DFT results

Task: estimate the DFT-PBEsol result for the neutral scandium vacancy (VSc) in Sc2PAs in P6_3/mmc (32-atom cell, μi = μi(pure element)).
Answer: defect formation energy 5.75 eV

Task: estimate the LAK result for the neutral hydrogen vacancy (VH) (site 2 of 2) in HfTeH2 in R3m (64-atom cell, μi = μi(pure element)) (remark: doubtful: it includes the strain energy of another functional's geometry).
Answer: defect formation energy 0.37 eV

Q: What does PBEsol+DMFT give for cobalt at the nickel position (CoNi) in MnNi2Zn in Fm-3m (substitution level 1/16)?
A: The max. long-lived d moment (PM state) is 3.448 Bohr magnetons and the largest instantaneous d-electron local moment is 3.606 Bohr magnetons.

Task: estimate the MACE-MPA-0 (machine-learned potential) result for Ca4Ag2ZnGa in R-3m.
Answer: second-order elastic constant C44 16.55 GPa, ν_VRH 0.258, vL (polycrystal) 3.721 km s⁻¹, transverse wave speed cT in a polycrystalline solid 2.124 km s⁻¹ and Debye temperature ΘD from the average sound velocity 238.8 K

Task: estimate the BLYP result for a neutral fluorine interstitial defect (F_i) in GeSi7C7Sn in Pmm2 (32-atom cell, μi = μi(pure element)) (remark: doubtful: it includes the strain energy of another functional's geometry).
Answer: defect formation energy -0.39 eV

Task: estimate the r²SCAN+D3(BJ) result for L21 TiCu2Al.
Answer: D(E) averaged from about 0.2 eV below to about 0.2 eV above EF 0.385 states/eV per atom and average electron speed at the Fermi level 5.471 10⁵ m/s

Q: What does BEEF-vdW give for Ba3Ca4 in I4/mmm?
A: The D(E) averaged from about 0.2 eV below to about 0.2 eV above EF is 1.392 states/eV per atom.

Task: estimate the DFT (LDA) result for Ba3Ge2Te6 in I4/mmm.
Answer: D(E) averaged from about 0.4 eV below to about 0.4 eV above EF 0.276 states/eV per atom

Task: estimate the DFT-PBEsol result for Cd2Si2P3As in C2 (remark: doubtful).
Answer: static εr 14.0

Task: estimate the HSE03 result for the (010) In5Ge surface in Cmmm (8.2 Å thick film) (remark: doubtful: it includes the strain energy of another functional's geometry).
Answer: surface energy σ 0.28 J/m2

Task: estimate the DFT (r2SCAN) result for lanthanum at the barium position (LaBa) (20-fold site) in BaPt3 in C2/m (substitution level 1/9).
Answer: D(E) averaged from about 0.4 eV below to about 0.4 eV above EF 0.544 states/eV per atom

Task: estimate the DFT-PBEsol result for the (110) MnAuCuAl surface in F-43m (4.3 Å thick film).
Answer: net magnetization 1.08 μ_B/atom

Q: What does EV93 give for a (010)-oriented film of V3W3Cr2 (approximately 8 Å in thickness, {110}-oriented in the parent tetragonal frame, niobium in place of the outermost vanadium)?
A: The D(E) averaged from about 0.2 eV below to about 0.2 eV above EF is 0.828 states/eV per atom.

Q: What does GAM give for the (010) MgGa2GeO6 surface in C2/c (10.4 Å thick film) (remark: doubtful: it includes the strain energy of another functional's geometry)?
A: The surface energy σ is 1.03 J/m2.

Task: estimate the DFT-PBEsol result for P substituting for N (next to 2 Al and 2 Sc) in Sc5Al3N8 in P-4 (1 in 16).
Answer: substitutional energy 2.72 eV

Task: estimate the DFT (r2SCAN) result for Te substituting for P in Y6SbP2S3 in C2/m (12.5% Te).
Answer: lattice parameter a 17.64 Å, lattice parameter b 4.045 Å, unit cell dimension c 8.101 Å, mean distance between the dopant and its 6 nearest neighbours 3.027 Å and atomic volume change ΔΩ/Ω0 1.110 %